First-principles data

| Crystal | Symmetry | Case | Functional | Calculated E$_{gap}$ [eV] |
|---|---|---|---|---|
| VCu$_{3}$ | Pm$\bar{3}$m | lattice fixed to that of VIr$_{3}$ | SCAN | 0.00 |